Simulation summary

Crystal, Case, Functional, Remark, "E_removal (easiest site found, any ligands from the surface) [eV]"
"silicon (100) surface, initially bare with p(2×2) buckled dimers, with 16.9 × 10¹⁴ F atoms/cm² adsorbed", "removal of one surface atom as SiF4(g), 1.18 nm² surface cell", r2SCAN+rVV10, "not checked against measurements; a rebuilt layer, which a real surface needn't reach; an upper bound", 1.78
"initially bare Cu(111), after adsorbing 4.6 H per nm²", "removal of one surface atom as Cu(g), 0.66 nm² cell", RPBE//r2SCAN+rVV10, not checked against measurements; an upper bound, 3.61